First-principles data

We ran r²SCAN on HSE06 geometries on V_Si–Se_Si in diamond cubic Si (charge 0, spin 1, about C3v symmetry, nucleus: Se with 3 Si at 2.43 Å, part of the defect, 3.71 Å from the atom with the most spin) (remark: the ground state is unsure) and found that its site spin magnetisation (Voronoi-cell integration) is 0.018 electrons.